Simulation summary

We ran optB88-vdW//rev-vdW-DF2 on the NiSi(010) surface step CH2C(CH2)N(ad) → CH2C(CH)N(ad) + H(ad) (Ni/Si-terminated, cell edges b < a < c) (remark: the same calculation in rev-vdW-DF2 missed its lab check; the surface itself rearranges) and found that its activation barrier from the adsorbed reactant is 1.25 eV.
We ran r2SCAN+rVV10 on Rh_6/m-ZrO2(-111) (clean surface) (lowest-energy structure found, unreacted with the surface) (remark: this method missed its lab check; rests on an intact structure that is metastable against reacting with the surface) and found that its binding energy per atom against isolated adatoms (positive if bound) is 1.20 eV and its energy to detach one atom as an isolated adatom is 1.36 eV.
We ran r2SCAN on HSE06 geometries on a complex of a substitutional Fe impurity at the Ga site and a substitutional F impurity at the O site in β-gallium(III) oxide (charge 0, spin 2, on the O site with 3 Ga at a mean 1.91 Å and the Ga site with 6 O at a mean 2.00 Å, about C1 symmetry, nucleus: O with 3 Ga at 1.86 to 2.01 Å and 1 Fe at 2.19 Å, 2.19 Å from the atom with the most spin, mean of 2 alike) (remark: in a test radical the isotropic part was over 25% off the all-electron value) and found that its isotropic ¹⁷O hyperfine coupling a is -10.8 MHz and its axial ¹⁷O hyperfine coupling b (A∥ = a + 2b) is -1.91 MHz.
We ran r2SCAN+rVV10 on a single S atom adsorbed on clean RuAl(110) (remark: not checked against measurements; the program warned about an electronic state; the slab's magnetism may be an artefact) and found that its adsorption energy from the free atom (negative if bound) is -5.477 eV.
When interstitial N in zinc-blende GeSi in F-43m (ordered model, charge +1, no free-carrier scattering, 1e20 defects/cm³) is calculated with HSE06 (partly with r2SCAN force constants) + T-matrix and Boltzmann transport (remark: the same calculation in r2SCAN missed its lab check on dopants that give free carriers; rough, as its electronic state depends on the k-points; the real, disordered material conducts heat much less well), the mean phonon-defect scattering rate (0.5 THz) is 0.054 ns⁻¹, the mean phonon-defect scattering rate (1 THz) is 1.4 ns⁻¹, the mean phonon-defect scattering rate (1.5 THz) is 37 ns⁻¹, the mean phonon-defect scattering rate (2 THz) is 59 ns⁻¹, the mean phonon-defect scattering rate (3 THz) is 66 ns⁻¹ and the mean phonon-defect scattering rate (4 THz) is 61 ns⁻¹.
We ran r2SCAN on IrAl (CsCl prototype), Σ5 (310)[001] symmetric tilt GB, Zn on Ir site (1 solute atom per 0.85 nm²) (remark: not checked against measurements) and found that its segregation energy from a substitutional site in bulk IrAl (negative if bound) (most stable site) is -1.08 eV.
When an F atom (bonded to Si of the surface; one of 3 alike) of reacted NF3 (split into N (on Si) and 3 × F (on Si)) on Si(100)-(2×1) with one NH2 and one H coadsorbed on each dimer in a non-alternating arrangement along the row (coverage 0.85 × 10¹⁴ cm⁻²) is calculated with PBEsol ΔSCF on r2SCAN+rVV10 geometries (remark: not checked against measurements; other products may be lower), the core-level F 1s binding-energy shift (relative to F bonded to N in gaseous NF3) is -4.53 eV.
When the band of the Si-O stretch of O bonded to La and Si (the lower in wavenumber of 2 such; one mode per cell) at the reacting site after the step La-O-H* + Hf(NMe2)4 → La-O-Hf(NMe2)3* + HNMe2 (earlier: LaCp3 binds at O-H and loses Cp as CpH, then H2O replaces the grafted group's Cp with OH, releasing CpH (twice)) on α-cristobalite SiO2(101) surface with 4.9 single silanol groups per nm² (1.6 nm² supercell) is calculated with rev-vdW-DF2 (remark: not checked against measurements; other bonds also changed, which the equation doesn't show; the product may have lower forms), the infrared intensity (per cell, field normal to the surface) is 8.5 km/mol.
When polar orthorhombic (Pca21) HfO2 with Sr on 3.12% of the cation sites and Ta on 6.25% of the cation sites (stress-free, one quasi-random Hf29Ta2SrO64 cell, lowest unconstrained path found for polarization reversal in 32 formula units) is calculated with r2SCAN+rVV10 (remark: not checked against measurements), the switching barrier is 58.5 meV per formula unit.
We ran r2SCAN+rVV10 on a surface Ti atom (bonded to 8 Si, and to F of the adsorbate; 0.1 Å above the adsorbate-free surface's top heavy atom; one of 3 alike) beside reacted TaF5 (split into F4Ta (on Si and Ti) and F (on Ti)) on bare C54-phase TiSi2(001) (coverage 0.64 × 10¹⁴ cm⁻²) (remark: the thin slab distorts; the surface is metastable, as it has a lower form; other products may be lower) and found that its shortest bond length Ti-Si is 2.60 Å, its longest bond length Ti-Si is 2.95 Å and its bond length Ti-F (to the adsorbate) is 2.04 Å.
We ran PBE0-D3(BJ)//ωB97X-D3(BJ) on gaseous Ni(tmeda)(OOH)Cl (tmeda: tetramethylethylenediamine) and found that its energy of the singlet relative to the triplet is 36.8 kJ/mol.
We ran HISS on Cl on C's site in C in Fd-3m (net spin 2 μB at charge -1 and 1 μB at charge -2) (remark: such barriers missed their lab check, and real ones can be far lower) and found that its classical capture barrier from the configuration-coordinate curves (electron capture at charge -1) is 0.00 eV and its Marcus capture barrier (electron capture at charge -1) is 0.00 eV.
We ran PW6B95-D3(BJ)//ωB97X-D3(BJ) on the precursor complex in the gas-phase ligand metathesis of MoH(O)2Br with AlH3 giving MoH2(O)2 and AlH2Br (spin-zero state) (remark: not checked against measurements) and found that its enthalpy at 298 K relative to the separated reactants is -104.1 kJ/mol.
We ran HSE06 on r2SCAN geometries on an In atom (bonded to 5 O; 3.35 Å from the defect) at interstitial H (charge -1; as H on metal; nearest metals In at 1.9 Å, In at 2.0 Å, In at 2.8 Å, In at 3.3 Å and In at 3.6 Å) in am-In2O3 (remark: such values missed their lab check, which had only other elements; a learned potential made the glass; usually not the lowest form at this charge) and found that its quadrupole coupling C_Q of ¹¹⁵In is -268 MHz.
We ran r2SCAN on HSE06 geometries on Ca on Al's site next to a vacancy of Al in α-Al2O3 in R-3c (charge -3, spin 1/2, about C1 symmetry, nucleus: Al with 6 O at 1.82 to 1.97 Å, 3.86 Å from the atom with the most spin) (remark: the sign means little, as η is near 1) and found that its quadrupole coupling eQVzz/h of ²⁷Al is -2.34 MHz.
When an additional S atom in a-TiN (averaged over cells, most stable site half occupied in equilibrium with ideal triplet S2 gas) is calculated with RPBE on rescaled r2SCAN geometries (remark: not checked against measurements; a site's energy may be too low, if the glass itself settled; a most stable site has a host atom moved to another place, and a lower one may have been missed; a learned potential made the glass), the log10 of the gas pressure in bar (25 °C) is -71.7, the log10 of the gas pressure in bar (100 °C) is -55.2 and the log10 of the gas pressure in bar (400 °C) is -26.3.